Calculated properties

At the phonons at Γ and the response to a field (r2SCAN+rVV10) level, Au3TaTe4 (P-43m) (temperature: 300, bands: hse06, carriers: holes, doping: 19) shows a static permittivity, as AMSET was given it of 10.5 and a polar phonon's effective energy of 9 meV.

At the r²SCAN level, B₁₁BeC₃ (Cm, no. 8) shows a theoretical band gap of 0.48 eV.

According to r²SCAN, Ba₂GaPSe₂ (Pnma, no. 62) has a density of 4.99 g/cm³ and a cohesive energy of 4.15 eV/atom.

According to r2SCAN, with independent particles, NiSc4N4H (Immm) has a film's extinction coefficient k at 193 nm of 1.60 and a film's refractive index n at 193 nm of 2.24.

According to HSE, 6H-AlAs (P63mc) has a theoretical band gap of 2.31 eV. Experiment gives AlAs (F-43m) a band gap of 2.16 eV (approximate).

At the r2SCAN+rVV10 level, the (100) surface of CdBe4Te5 (P-4m2) shows a surface energy of 0.50 J/m².

At the r2SCAN+U level, ilmenite-type MnNiO₃ (temperature: 300) (remark: without scattering by spins) shows a lattice thermal conductivity in its best direction at 300 K by the Boltzmann equation in r2SCAN+U of 25.99 W/(m K), a mean lattice thermal conductivity with one isotope of each element at 300 K by the Boltzmann equation in r2SCAN+U of 25.49 W/(m K), a lattice thermal conductivity along a at 300 K by the Boltzmann equation in r2SCAN+U of 25.99 W/(m K), a lattice thermal conductivity along b at 300 K by the Boltzmann equation in r2SCAN+U of 25.99 W/(m K) and a lattice thermal conductivity along c at 300 K by the Boltzmann equation in r2SCAN+U of 23.16 W/(m K).

According to r2SCAN+rVV10, Ge₃In₂S₂Si (P3m1, no. 156) has a net moment of 0.00 μB per atom.

At the rev-vdW-DF2 level, SeTa (R3̄m, no. 166) shows an energy of formation of -0.58 eV per atom.

According to r²SCAN, Bi₂S₄Sn (Pnma, no. 62) has a volume of 27.0 Å³ per atom.

At the HSE level, Ag₆MoO₈Si (I4₁/amd, no. 141) shows a theoretical least direct gap of 0.70 eV.

According to r²SCAN, Cs₈Pt (I4/m, no. 87) has a largest atomic moment of 0.02 μB, a magnetisation of 0.00 T and a size of the spin polarisation at Fermi level of 0.00 %.